DFT results

Bi2NiZrO6 (P21/c, no. 14) by r²SCAN+U -> electron mass (at 13° from the normal to the bc plane) 0.65 m_e, electron mass (at 13° from c) 0.84 m_e, electron mass (along b) 3.2 m_e
CaCuO2 (C2/m, no. 12) by r²SCAN -> electron mass (along b) 4.1 m_e, electron mass (at 12° from the normal to the ab plane) 16 m_e
Rb2Th2S5 (Cmce, no. 64) by r²SCAN+rVV10 -> electron mass (along c) 0.54 m_e, electron mass (along b) 0.56 m_e, electron mass (along a) 8.1 m_e
La3ScAl2O9 (P-3m1, no. 164) by r²SCAN -> electron mass (in the ab plane) 0.67 m_e, electron mass (along c) 0.61 m_e
LiTlY2Cl8 (P2/m) by r²SCAN+rVV10 -> electron mass (along b) 0.80 m_e, electron mass (at 14° from [10−1]) 9.8 m_e
SrAuO2 (C2/m, no. 12) by r²SCAN -> electron mass (at 7° from [101]) 0.36 m_e, electron mass (along b) 0.70 m_e, electron mass (at 28° from [10−1]) 2.2 m_e
Bi2Ga2Cr2O9 (Pbam, no. 55) by r²SCAN+U -> electron mass (along a) 0.58 m_e, electron mass (along c) 0.59 m_e, electron mass (along b) 1.0 m_e
CaFeO3 (P-1) by r²SCAN+U -> electron mass (at 8° from [10−1]) 1.7 m_e, electron mass (at 14° from [101]) 4.9 m_e, electron mass (at 14° from the normal to the ac plane) 23 m_e
CdGeN2 (I-42d) by r²SCAN -> electron mass (in the ab plane) 0.16 m_e, electron mass (along c) 0.14 m_e
Cs2Eu(CO3)2 (R-3m, no. 166) by r²SCAN -> electron mass (in the ab plane) 0.71 m_e, electron mass (along c) 2.4 m_e
Sr3SnS4 (Pmmm, no. 47) by r²SCAN+rVV10 -> electron mass (along b) 0.078 m_e, electron mass (along a) 2.6 m_e, electron mass (along c) 30 m_e
Na4NiRhO6 (C2, no. 5) by r²SCAN+U -> electron mass (along b) 1.2 m_e, electron mass (at 6° from a) 3.1 m_e, electron mass (at 6° from the normal to the ab plane) 16 m_e
KTh2(PO4)3 (C2/c) by r²SCAN -> electron mass (at 27° from c) 18 m_e, electron mass (along b) 41 m_e, electron mass (at 13° from [101]) 42 m_e
LaICl2 (P21/m, no. 11) by r²SCAN+rVV10 -> electron mass (at 2° from [101]) 22 m_e, electron mass (at 4° from [10−1]) 39 m_e, electron mass (along b) 43 m_e
Ag2BeSnSe4 (I-4, no. 82) by r²SCAN+rVV10 -> electron mass (in the ab plane) 0.14 m_e, electron mass (along c) 0.13 m_e
Bi3PSe3 (P21/m) by r²SCAN+rVV10 -> electron mass (along b) 0.20 m_e, electron mass (at 8° from the normal to the bc plane) 0.34 m_e, electron mass (at 8° from c) 0.69 m_e
Li2B2O4(OH)4 (P21/c, no. 14) by r²SCAN+rVV10 -> electron mass (along b) 0.94 m_e, electron mass (at 23° from the normal to the ab plane) 1.3 m_e, electron mass (at 10° from [10−1]) 2.9 m_e
bismuth(III) oxide (P1, no. 1) by r²SCAN -> electron mass (at 7° from [011]) 0.41 m_e, electron mass (at 15° from [01−1]) 0.84 m_e, electron mass (at 9° from a) 2.4 m_e
Be2PH (Pm, no. 6) by r²SCAN -> electron mass (along b) 0.15 m_e, electron mass (normal to the bc plane) 1.4 m_e, electron mass (along c) 2.0 m_e
TaCu3Po2Se2 (Cmm2, no. 35) by r²SCAN+rVV10 -> electron mass (along a) 0.58 m_e, electron mass (along b) 0.93 m_e, electron mass (along c) 2.1 m_e
KCu2(SeO4)2(OH)2 (C2/m, no. 12) by r²SCAN -> electron mass (along b) 0.85 m_e, electron mass (at 5° from c) 21 m_e
Mg2ZnCl6 (P-31m, no. 162) by r²SCAN+rVV10 -> electron mass (in the ab plane) 0.53 m_e, electron mass (along c) 0.57 m_e
Ca3SiP4 (Pnma, no. 62) by r²SCAN -> electron mass (along a) 0.62 m_e, electron mass (along b) 1.1 m_e, electron mass (along c) 2.2 m_e
MgGa2Te3Se (P1, no. 1) by r²SCAN+rVV10 -> electron mass (at 13° from [10−1]) 0.30 m_e, electron mass (at 17° from [111]) 0.44 m_e, electron mass (at 9° from b) 0.73 m_e